Computed values

Compound, Space group, Case, Theory, Result
Hg₂Ga, "P6̄2m, no. 189", on the lattice of Ag2Ga, WC, computed energy gap 0.0 eV
RuFe₄, "Fmmm, no. 69", +5.4% shear strain between [001] and [100], vdW-DF-cx, net spin moment 2.0 μ_B/atom